DFT results

formula; symmetry; system; functional; remark; result
rhombohedral ZnIn2SnO6; R3; -; MACE-MPA-0 (machine-learned potential); -; "second-order elastic constant C44 44.92 GPa; Poisson's ratio (Hill) 0.330; v_L (polycrystal) 5.586 km/s; polycrystalline transverse sound velocity 2.812 km/s; Debye temperature from elastic constants 404.4 K"
trigonal Ti2SiMoC4; P3m1; -; MACE-MPA-0 (machine-learned potential); -; "second-order elastic constant C44 45.32 GPa; Poisson's ratio (Hill) 0.337; v_L (polycrystal) 7.099 km/s; polycrystalline transverse sound velocity 3.521 km/s; Debye temperature from elastic constants 508.2 K"
tetragonal Mn2Ta2CSi2; I4/mmm; -; HSEsol; doubtful; "second-order elastic constant C44 83.05 GPa; Poisson's ratio (Hill) 0.252; v_L (polycrystal) 6.333 km/s; polycrystalline transverse sound velocity 3.648 km/s; Debye temperature from elastic constants 518.9 K"
rhombohedral Cd3MnTe4; R3m; -; SevenNet-l3i5 (machine-learned potential); -; "second-order elastic constant C44 10.55 GPa; Poisson's ratio (Hill) 0.356; v_L (polycrystal) 3.146 km/s; polycrystalline transverse sound velocity 1.488 km/s; Debye temperature from elastic constants 152.0 K"
rhombohedral V2Si5C7; R3m; -; PET-OMat-S (machine-learned potential); -; "second-order elastic constant C44 71.31 GPa; Poisson's ratio (Hill) 0.268; v_L (polycrystal) 9.821 km/s; polycrystalline transverse sound velocity 5.527 km/s; Debye temperature from elastic constants 827.6 K"
trigonal GeBi2Sb2S7; P-3m1; -; DFT-LDA; -; "second-order elastic constant C44 37.60 GPa; Poisson's ratio (Hill) 0.227"
trigonal Nb2Ru; P-3m1; -; PET-OMat-S (machine-learned potential); -; "second-order elastic constant C44 96.17 GPa; Poisson's ratio (Hill) 0.326; v_L (polycrystal) 5.815 km/s; polycrystalline transverse sound velocity 2.958 km/s; Debye temperature from elastic constants 386.1 K"
rhombohedral Y8AlSb3Te4; R-3m; -; MACE-MPA-0 (machine-learned potential); -; "second-order elastic constant C44 46.49 GPa; Poisson's ratio (Hill) 0.262; v_L (polycrystal) 4.118 km/s; polycrystalline transverse sound velocity 2.340 km/s; Debye temperature from elastic constants 250.3 K"
tetragonal Mg2Ni8ZnAu; P-4m2; -; PET-OMat-S (machine-learned potential); -; "second-order elastic constant C44 68.20 GPa; Poisson's ratio (Hill) 0.320; v_L (polycrystal) 5.146 km/s; polycrystalline transverse sound velocity 2.650 km/s; Debye temperature from elastic constants 377.6 K"
Tl2LiAlH6; Fm-3m; -; DFT-LDA; -; "second-order elastic constant C44 27.02 GPa; median energy of optical transitions 4.392 eV; Poisson's ratio (Hill) 0.296; v_L (polycrystal) 3.265 km/s; polycrystalline transverse sound velocity 1.757 km/s; Debye temperature from elastic constants 260.4 K"
Al2AgCu4; R3m; -; SevenNet-0 (machine-learned potential); -; "second-order elastic constant C44 27.47 GPa; Poisson's ratio (Hill) 0.380; v_L (polycrystal) 4.548 km/s; polycrystalline transverse sound velocity 1.998 km/s; Debye temperature from elastic constants 279.9 K"
tetragonal Fe4Pt4Ni; I4/mmm; -; EAM (force field); -; "second-order elastic constant C44 84.40 GPa; Poisson's ratio (Hill) 0.384; v_L (polycrystal) 4.145 km/s; polycrystalline transverse sound velocity 1.796 km/s; Debye temperature from elastic constants 260.4 K"
rhombohedral Co2PtCu2; R-3m; -; SevenNet-0 (machine-learned potential); -; "second-order elastic constant C44 44.95 GPa; Poisson's ratio (Hill) 0.368; v_L (polycrystal) 4.704 km/s; polycrystalline transverse sound velocity 2.148 km/s; Debye temperature from elastic constants 310.9 K"
tetragonal Sr2RhH5; I4mm; -; MACE-MPA-0 (machine-learned potential); -; "second-order elastic constant C44 24.74 GPa; Poisson's ratio (Hill) 0.249; v_L (polycrystal) 4.399 km/s; polycrystalline transverse sound velocity 2.544 km/s; Debye temperature from elastic constants 348.5 K"
trigonal TaTi2O6; P312; -; SevenNet-l3i5 (machine-learned potential); -; "second-order elastic constant C44 92.36 GPa; Poisson's ratio (Hill) 0.287; v_L (polycrystal) 6.839 km/s; polycrystalline transverse sound velocity 3.735 km/s; Debye temperature from elastic constants 558.8 K"
rhombohedral In2Al3AsBi4; R3m; fixed In2Al3AsSb4 cell; DFT (PBEsol); -; "second-order elastic constant C44 17.18 GPa; Poisson's ratio (Hill) 0.353; v_L (polycrystal) 3.565 km/s; polycrystalline transverse sound velocity 1.701 km/s; Debye temperature from elastic constants 183.4 K"
tetragonal MgBi2O6; P-421m; -; DFT (PBEsol); -; "second-order elastic constant C44 46.70 GPa; Poisson's ratio (Hill) 0.315"
tetragonal BaMg2Cu3; P4/mmm; -; PET-OMat-S (machine-learned potential); -; "second-order elastic constant C44 18.62 GPa; Poisson's ratio (Hill) 0.320; v_L (polycrystal) 3.655 km/s; polycrystalline transverse sound velocity 1.879 km/s; Debye temperature from elastic constants 230.6 K"
Ta3As2; P4/m; -; SevenNet-l3i5 (machine-learned potential); -; "second-order elastic constant C44 62.29 GPa; Poisson's ratio (Hill) 0.363; v_L (polycrystal) 4.395 km/s; polycrystalline transverse sound velocity 2.036 km/s; Debye temperature from elastic constants 263.6 K"
Ag2CdSnTe4; I-42m; -; PET-OMat-S (machine-learned potential); -; "second-order elastic constant C44 17.67 GPa; Poisson's ratio (Hill) 0.353; v_L (polycrystal) 3.012 km/s; polycrystalline transverse sound velocity 1.434 km/s; Debye temperature from elastic constants 146.9 K"
tetragonal AgCuHgSnTe4; I-4; -; SevenNet-0 (machine-learned potential); -; "second-order elastic constant C44 11.67 GPa; Poisson's ratio (Hill) 0.399; v_L (polycrystal) 2.873 km/s; polycrystalline transverse sound velocity 1.178 km/s; Debye temperature from elastic constants 123.7 K"
tetragonal CuGa3As2Se2; P-4m2; -; MACE-MPA-0 (machine-learned potential); -; "second-order elastic constant C44 38.58 GPa; Poisson's ratio (Hill) 0.294; v_L (polycrystal) 4.349 km/s; polycrystalline transverse sound velocity 2.348 km/s; Debye temperature from elastic constants 273.4 K"
FePd8; I4/mmm; -; EAM (force field); -; "second-order elastic constant C44 77.92 GPa; Poisson's ratio (Hill) 0.375; v_L (polycrystal) 4.817 km/s; polycrystalline transverse sound velocity 2.155 km/s; Debye temperature from elastic constants 297.5 K"
CsZn4Sb2As; P4/mmm; -; PET-OMat-S (machine-learned potential); -; "second-order elastic constant C44 11.09 GPa; Poisson's ratio (Hill) 0.296; v_L (polycrystal) 2.732 km/s; polycrystalline transverse sound velocity 1.470 km/s; Debye temperature from elastic constants 161.7 K"
tetragonal Mo4Ag; I4/m; -; PET-OMat-S (machine-learned potential); -; "second-order elastic constant C44 71.76 GPa; Poisson's ratio (Hill) 0.353; v_L (polycrystal) 5.331 km/s; polycrystalline transverse sound velocity 2.540 km/s; Debye temperature from elastic constants 336.3 K"
tetragonal TiMoN2; P4/mmm; -; MACE-MPA-0 (machine-learned potential); -; "second-order elastic constant C44 38.73 GPa; Poisson's ratio (Hill) 0.370; v_L (polycrystal) 7.282 km/s; polycrystalline transverse sound velocity 3.307 km/s; Debye temperature from elastic constants 518.9 K"
tetragonal Cs2CdF4; I4/mmm; -; hybrid DFT (HSE06); -; "second-order elastic constant C44 9.85 GPa; Poisson's ratio (Hill) 0.314; v_L (polycrystal) 3.247 km/s; polycrystalline transverse sound velocity 1.690 km/s; Debye temperature from elastic constants 202.1 K"
tetragonal Ta2V2HfCr7Mo4; I-42m; -; SevenNet-l3i5 (machine-learned potential); -; "second-order elastic constant C44 41.80 GPa; Poisson's ratio (Hill) 0.408; v_L (polycrystal) 5.354 km/s; polycrystalline transverse sound velocity 2.107 km/s; Debye temperature from elastic constants 291.7 K"
Ti2Ta5; I4/mmm; -; PET-OMAD-S (machine-learned potential); -; "second-order elastic constant C44 22.98 GPa; Poisson's ratio (Hill) 0.422; v_L (polycrystal) 3.638 km/s; polycrystalline transverse sound velocity 1.335 km/s; Debye temperature from elastic constants 174.6 K"
tetragonal Hf2ZrGe2; P4/mbm; -; PET-OMat-S (machine-learned potential); -; "second-order elastic constant C44 91.30 GPa; Poisson's ratio (Hill) 0.240; v_L (polycrystal) 4.741 km/s; polycrystalline transverse sound velocity 2.773 km/s; Debye temperature from elastic constants 342.1 K"
tetragonal CrFe2ZnN; P4/mmm; -; GAM; doubtful; "second-order elastic constant C44 52.06 GPa; Poisson's ratio (Hill) 0.242; v_L (polycrystal) 5.386 km/s; polycrystalline transverse sound velocity 3.143 km/s; Debye temperature from elastic constants 452.7 K"
tetragonal MnCo2Ni; P4/mmm; -; PET-OMat-S (machine-learned potential); -; "second-order elastic constant C44 125.2 GPa; Poisson's ratio (Hill) 0.235; v_L (polycrystal) 4.903 km/s; polycrystalline transverse sound velocity 2.887 km/s; Debye temperature from elastic constants 426.6 K"